DFT results

Au (Fm-3m), at 12 GPa by PET-OMAD-S (machine-learned potential) => bulk modulus 225 GPa [measured: Au (Fm-3m) at ambient pressure: bulk modulus 166 GPa (approximate)]